Task: estimate the the relaxation of a second structure type (r²SCAN) result for wurtzite MgSe.
Answer: calculated change of the functional's gap to the rock-salt form -0.88 eV and change of volume to the rock-salt form -22.1 %